Computed values

| Formula | Space group | Case | Functional | Remark | Result |
|---|---|---|---|---|---|
| a 4-atom In cluster on monolayer h-BN | - | unreacted with the surface | rev-vdW-DF2 | the same calculation in r2SCAN+rVV10 missed its lab check | energy of the heaped or upright form less the flat-lying form 0.43 eV |
| rhombohedral ZnInGaO4 | R3m | Ba_Ga | HSE | not checked against measurements | emission width at 300 K (electron capture at charge 0) 0.60 eV |
| the gas-phase dissociative ionization e⁻ + Pt(CO)2(NH3) → Pt(CO)2⁺ + NH3 + 2 e⁻ | - | - | r2SCAN-D4//ωB97X-D3(BJ) | not checked against measurements | thermochemical threshold energy at 0 K 9.89 eV |
| a-InGaZnO (In:Ga:Zn = 1:1:2) | - | Zn atom (neighbours O at 1.90, 2.04, 2.08, 2.12 and 2.19 Å; nearest metal Ga at 2.73 Å), non-defective cell, melt-quench realization 4 | LAK ΔSCF on r2SCAN geometries | not checked against measurements; a learned potential made the glass | core-level Zn 2p binding-energy shift (relative to its element's mean in the defect-free film) -0.12 eV |
| monoclinic HfO2 (010) surface | P2_1/c | baddeleyite structure, axes a < b < c, β = 100°, 15.5 Å slab, relaxed in the 1×1 cell, cut between atomic planes 0.08 Å apart, with O outermost on both sides | r²SCAN | may depend on the slab's thickness; the slab may have begun to change phase, so it may depend on the thickness; on a k-mesh that may miss the band edges | theoretical band gap of the slab (with its surface states) 4.24 eV |
| a Si vacancy near the interface of SiO2 on 4H-SiC(11-20) | - | 6.8 Å into the 4H-SiC from interface 2, at a site bonded to 4 C | HSE | one site in one model; the defect moves or rebonds away from this site; this method missed its lab check; includes rebonding | vertical level above valence band of 4H-SiC (charge 0 to -1) 2.96 eV; relaxation energy after the vertical transition (charge 0 to -1) 0.86 eV; vertical level above valence band of 4H-SiC (charge -1 to 0) 1.04 eV; relaxation energy after the vertical transition (charge -1 to 0) 1.06 eV; mass-weighted displacement ΔQ between the charge states (0/-1) 9.7 amu^½ Å |
| one Re atom on free-standing graphene with a divacancy whose 4 rim atoms are replaced by O | - | - | r2SCAN+rVV10 | this method missed its lab check; a second code binds it more weakly; a lower state that displaces an atom of the sheet isn't counted | binding energy (at its deepest site, against the free atom, positive if bound) 2.75 eV |
| indium zinc oxide (amorphous, 1 In per 2 Zn) | - | O atom (bonded to 2 In and 2 Zn; 2.43 Å from the defect) at an O vacancy (charge +2; the missing O was bonded to 3 In and 2 Zn; nearest metals Zn at 2.2 Å, In at 2.4 Å, In at 2.4 Å, Zn at 2.4 Å and In at 2.6 Å) | LAK on r2SCAN geometries | such values missed their lab check; a learned potential made the glass | quadrupole coupling C_Q of ¹⁷O -1.57 MHz |
| polar orthorhombic (Pca21) ZrO2 with Ge on 6.25% of the cation sites | - | (111) film at -1% biaxial strain, one quasi-random Zr30Ge2O64 cell, uniform polarization reversal through the tetragonal structure | r²SCAN | the same calculation in r2SCAN+rVV10 missed its lab check; real films switch at far lower fields | intrinsic coercive field from the path's steepest slope (forward) 9.6 MV/cm; intrinsic coercive field from the path's steepest slope (backward) 8.0 MV/cm |
| 4H-Ag | - | - | RPBE | not checked against measurements | Fermi surface area summed over both spins 34.0 Å⁻²; mean Fermi velocity 13.9 ×10⁵ m/s; density of states at the Fermi level 0.291 states/(eV atom) |
| adsorbed RuO4 on Si(111):CH3 with every surface Si site bearing one CH3 | - | molecular adsorption, coverage 0.87 nm⁻² | HSE06-D3//r2SCAN+rVV10 | not checked against measurements; the program warned about an electronic state; the gap nearly closes, so it's sensitive to the cell and method; at best metastable, as a reacted form is lower in r2SCAN+rVV10 | adsorption energy (negative if bound) -0.46 eV |
| the aqueous cleavage of the Si-Si bond of Si(OSiH3)2(SiH3)-SiH3 (a cluster model of silicon under its native oxide) by HF | - | 3 further explicit waters, etchant at 1 mol/L, associative path | ωB97M-V/C-PCM//B3LYP-D4 | this method missed its lab check | Gibbs energy barrier at 25 °C (largest rise from the reactants or any minimum reached first) 94.5 kJ/mol; log10 of the Eyring rate per bond in s⁻¹ (25 °C, 1 mol/L of etchant) -3.8 |
| the aqueous oxidation of the Si-H bond of Si(OH)-H on an edge of a ten-atom cage cut from silicon and capped with H, as on a (100) face (a cluster model of silicon) by peracetic acid | - | 3 further explicit waters, etchant at 1 mol/L, multistep oxidation | r2SCAN-D4/SMD//B3LYP-D4 | this method missed its lab check | Gibbs energy barrier at 25 °C (largest rise from the reactants or any minimum reached first) 56.1 kJ/mol; log10 of the Eyring rate per bond in s⁻¹ (25 °C, 1 mol/L of etchant) 3.0 |
| gaseous Si(CH2tBu)F3 | - | name: trifluoro(neopentyl)silane | B2GP-PLYP-D3(BJ)//ωB97X-D3(BJ) | not checked against measurements; the ion is at best metastable | anion vertical detachment energy 1.65 eV |
| alpha-quartz SiO2 | - | V_O–F_O pair, charge 0, C1 symmetry, local vibrational mode: the only one, mainly a stretch of Si-F, in a phonon gap | r²SCAN | its lab check passed, but had no case like this; may lie within the host's longitudinal optical band | harmonic wavenumber 911 cm-1; harmonic wavenumber (³⁰Si in place of ²⁸Si at a Si 1.59 Å from the defect's F) 898 cm-1 |
| periclase (MgO) | - | Ti_Mg, defects of charge +2 at 1 × 10²⁰ cm⁻³, no scattering by free electrons or holes | r2SCAN + T-matrix and Boltzmann transport | this method missed its lab check on dopants that give free carriers | mean phonon-defect scattering rate from the mass change alone (2 THz) 0.095 ns⁻¹; mean phonon-defect scattering rate from the mass change alone (3 THz) 0.61 ns⁻¹; mean phonon-defect scattering rate from the mass change alone (4 THz) 2.8 ns⁻¹; mean phonon-defect scattering rate from the mass change alone (6 THz) 52 ns⁻¹; mean phonon-defect scattering rate from the mass change alone (8 THz) 49 ns⁻¹; mean phonon-defect scattering rate from the mass change alone (12 THz) 15 ns⁻¹ |
| splitting of surface-bound H2O into adsorbed OH and one hydrogen adatom on the aluminum-terminated (100) face of RuAl precovered with 20.5 oxygen atoms per square nanometer | - | cell cross-section 1.07 nm^2 | rev-vdW-DF2 | the layer has a lower arrangement that the search missed; the barrier may be too high, as the path starts above the reactants' lowest state; the surface itself rearranges; the layer rearranges into a higher form than its reference, and a lower one may exist; may include a further rebuilding of the surface | O-H distance in the transition state (breaking bond) 1.22 Å; magnitude of the transition state's imaginary frequency (rigid slab) 913 cm-1; net Bader charge on the adsorbate in the transition state -1.09 e; zero-point correction to the forward barrier -0.16 eV |
| cubic Cu | Fm-3m | isolated [111] nanowire with a diameter of 0.57 nm, made, periodic cell containing 14 atoms | r²SCAN | this method missed its lab check on elements' work functions | work function 4.21 eV |
| the aqueous reaction CH3C(O)OOH + SiH3(GeH3) → CH3COOH + GeH2(OH)(SiH3) | - | undissociated molecules at 1 mol/L in pure water, no explicit solvent | r2SCAN-D4/SMD//B3LYP-D4 | checked against only a few measurements | Gibbs energy of reaction at 25 °C -340.2 kJ/mol |
| CdS | P63mc | I1 stacking fault on (0001), under 3% compressive strain along the plane's normal, counting the work against that constant stress | HSE06 on r2SCAN geometries | - | step in an electron's potential energy across the fault (going towards the cation face) -0.058 eV |
| gas-phase reaction Al(CH3CH(CH3)O)(CH3)2 → Al(CH3)2 + CH3CH(CH3)O | - | - | a collision-limit estimate on PBE0-D3(BJ) with Lindemann falloff | not checked against measurements | log10 of an upper bound on the rate constant in s⁻¹ (300 °C, in 100 Pa of N2) -23.2 |
| reaction MoO2(acac)2* + O* → MoO2(acac)* + CH3C(O)2CHC(CH3)O* on Mo(111) | - | acac: acetylacetonate | r2SCAN+rVV10//rev-vdW-DF2 | this method puts whole depositions too far uphill | reaction energy (each species adsorbed separately) -0.73 eV |
| 4H-SiC | - | Zn_i | r²SCAN | - | distance from the Zn atom to its nearest neighbour, C (charge 0) 1.86 Å |
| wurtzite GaN with Nd on 4.17% of the cation sites | - | stress-free, one quasi-random Ga46Nd2N48 cell, uniform polarization reversal through the layered hexagonal structure | LDA | not checked against measurements | switching barrier 456.8 meV per formula unit; energy of the reversed state relative to the start, with the dopants left in place 0.0 meV per formula unit; spontaneous polarization (half the charge switched along c) 133.3 μC/cm² |
| disordered RuO2 layer on Ru(0001), with 3.8 OH per nm² (a model of ruthenium's native oxide) | - | HfCl4 adsorbed on a full inhibitor layer of acetylacetone (enol) (bound by Hacac + OH* → C5H7O2* + H2O; 2.5 per nm²), less one molecule per cell,, 1.57 nm² cell | transition-state theory on optB88-vdW//r2SCAN+rVV10 | not checked against measurements; its electronic state is in doubt; one patch of a glass that a learned potential made; with estimated vibrations | Arrhenius activation energy of molecular desorption (250 °C) 1.87 eV; log10 of the rate constant of molecular desorption in s⁻¹ (150 °C) -3.5; log10 of the rate constant of molecular desorption in s⁻¹ (250 °C) 0.8; log10 of the rate constant of molecular desorption in s⁻¹ (350 °C) 3.6 |
| a-Al2O3 with OH coverage of 7.2 nm⁻² | - | surface O atom (bonded to H and Al, and to Nb of the adsorbate; 0.5 Å below the adsorbate-free surface's top heavy atom) beside intact adsorbed NbCl5, adsorbed at a surface density of 0.90 × 10¹⁴ per cm² | PBEsol ΔSCF on r2SCAN+rVV10 geometries | its lab check passed, but had no case like this; one small patch, and a learned potential made the glass; the surface is metastable, as it has a lower form | core-level O 1s binding energy (from the vacuum level of the adsorbate-free surface, calibrated to one measured line) 537.30 eV; core-level O 1s binding-energy shift (relative to the substrate's own line) 1.26 eV |
| Mg-doped tetragonal (P42/nmc) ZrO2 with Mg on 6.25% of cation sites and compensating vacancies on 3.12% of O sites | - | σ = 0, single SQS configuration, Zr30Mg2O62 | HSE | the same calculation in r2SCAN+rVV10 missed its lab check | mean static permittivity (at fixed strain) 42.6; lowest principal static permittivity (at fixed strain) 20.5; middle principal static permittivity (at fixed strain) 43.6; highest principal static permittivity (at fixed strain) 63.6 |
| surface reaction Al(CH3)2F_ads → Al(CH3)F_ads + CH3_ads on Al3Ta(110), Al termination | - | - | rev-vdW-DF2 | this method missed its lab check; the saddle has no imaginary mode on a rigid slab | activation barrier from the adsorbed reactant 0.47 eV; energy of the transition state relative to the gas-phase reactant -1.08 eV |
| reaction AlH3(N(CH3)3)* → AlH3* + N(CH3)3* on Al/Ni-terminated NiAl(110) precovered with 12.8 Al per nm² | - | cell cross-section 0.94 nm^2 | optB88-vdW//rev-vdW-DF2 | the same calculation in rev-vdW-DF2 missed its lab check on clean surfaces' barriers; only an estimate, as no saddle converged | activation barrier from the adsorbed reactant 0.58 eV; energy of the transition state relative to the gas-phase reactant -0.52 eV |
| substitutional N at the O site in a-InGaZnO with In:Ga:Zn = 2:1:2 | - | threefold O site in the pristine host, with Ga at 1.80 Å, Zn at 1.96 Å and In at 2.10 Å | HSE06 (relaxed in HSE06) | a learned potential made the glass; not checked against measurements, and a related check on crystals missed; one site in one model | effective correlation energy U 0.67 eV |
| CHCNC(a) → CHC(a) + CN(a) on the ruthenium (10-15) surface | - | - | rev-vdW-DF2 | - | N-C distance in the transition state (breaking bond) 1.82 Å; magnitude of the transition state's imaginary frequency (rigid slab) 489 cm-1; net Bader charge on the adsorbate in the transition state -1.24 e; zero-point correction to the forward barrier -0.09 eV |
| gaseous PdF3 | - | name: palladium trifluoride | B2GP-PLYP-D3(BJ)//ωB97X-D3(BJ) | not checked against measurements | vertical electron affinity 4.30 eV; adiabatic electron affinity 4.69 eV |